Computed values

According to PBEsol, MgAg2GeTe4 (P1, No. 1) has an energy of formation of -0.21 eV/atom.
According to HSE06, CeNiAlGa3 (Cmcm) (on the lattice of CeNiAlSi3) (remark: doubtful: it relaxed to a cell whose proportions differ from the given one's by over 8%) has a calculated band gap of 0.00 eV.
According to SevenNet-0 (machine-learned potential), Ta2Mn3Co (R-3m, No. 166) has a volume of 13.1 Å³/atom.
According to BLYP, AuRhO2 (R-3m, No. 166) ([1-100]–[0001] shear strain: +1.8%) has a calculated band gap of 0.39 eV.